DFT results

[r2SCAN] InNiRhMg (F-43m), (110) face, 6.6 Å film: computed band gap E_g = 0.0 eV
[HSE06] Mn₃Ge (P6₃/mmc), (10-11) face, 6.0 Å film: computed band gap E_g = 0.0 eV; vs measured: bulk Mn3Ge (phase not stated): band gap 0 eV (a metal, no gap)
[HSE06] Ga₂Ir₄TiHf (Cmmm): computed band gap E_g = 0.0 eV
[PBEsol+DMFT] Ta₂NiS₆ (C2/m), free-standing 2D crystal, 1 layer: computed band gap E_g = 0.0 eV